Simulation summary

Crystal; Symmetry; Method; Remark; Heat of formation [eV/atom]; lab value
PdPt3GeSi3; Pm; LAK; doubtful: it includes the strain energy of another functional's geometry; -0.5; -
Ta2TiVSi4; P2/m; PBE; doubtful: it includes the strain energy of another functional's geometry; -0.1; -
Nb2Al3Co3; P-4m2; MACE-MPA-0 (machine-learned potential); -; -0.2; -
Al5P3Sb2; R3m; PBEsol; -; -0.3; -
Fe6PtNi; P4/mmm; PBE; -; 0.0; -
SbAgSn2Bi2; P-6m2; PET-OMat-S (machine-learned potential); -; 0.2; -
TiW2NbCo8; P3m1; vdW-DF-C09; doubtful: it includes the strain energy of another functional's geometry; -0.1; -
vanadium oxyphosphate; C2/c; PBEsol; -; -2.3; VPO5 (phase not stated): formation enthalpy -1658.5 kJ/mol (298 K)
MoVS3Te; P3m1; PBE+D3(BJ); -; -0.8; -
In5PSb4; R3m; r²SCAN; doubtful: it includes the strain energy of another functional's geometry; -0.2; -
GeSi3O8; Cmmm; PBE; doubtful: it includes the strain energy of another functional's geometry; -2.3; -
Sr2LaCr3O8; P4/mmm; PBE+U; -; -2.8; -
InBPSb; Pmm2; PBE+D3(BJ); doubtful: it includes the strain energy of another functional's geometry; 0.2; -
Mg5Se4Te; I-4m2; PBEsol; -; -1.1; -
Au3CuSn4; P-3m1; PET-OMat-S (machine-learned potential); -; -0.2; -
Sn2SSe; Fd-3m; PET-OMat-S (machine-learned potential); -; -0.4; -
Cd2SeTe; P3m1; PBE+D3(BJ); -; -0.4; -
Y4Al4Ge3Si; Amm2; PET-MAD-S 1.6 (machine-learned potential); -; -0.7; -
ZrTi3Si2Ge2; Pmm2; r²SCAN; doubtful: it includes the strain energy of another functional's geometry; -0.5; -
Ca2PbP2; P-4m2; LDA; -; -0.7; -
PtNiAl3; P3m1; revPBE; -; -0.8; -
LaOBiTe2; P4/nmm; LDA; -; -1.6; -
InTaCl8; P2; LDA; doubtful: it relaxed to a cell whose proportions differ from the given one's by over 8%; -1.4; -
RuCuBC; Amm2; LDA; -; 0.4; -
lanthanum orthotantalate; Cmmm; SevenNet-0 (machine-learned potential); -; -3.1; -
NiBrCl; Cc; rev-vdW-DF2; -; -0.6; -
AuCoIn; P6_3/mmc; SevenNet-l3i5 (machine-learned potential); -; 0.1; -
Ru6GeSi; P4/mmm; RPBE; doubtful: it includes the strain energy of another functional's geometry; 0.1; -
Ta2Nb3N5; P-6m2; LDA; doubtful: it includes the strain energy of another functional's geometry; -1.8; -
Ce2Li3Ag; R-3m; PBEsol; -; 0.2; -
Sr2ZrNbO6; P4/mmm; PBE; -; -3.0; -
thiospinel nickel cobalt sulphide; -; MS2; doubtful: it includes the strain energy of another functional's geometry; -0.6; -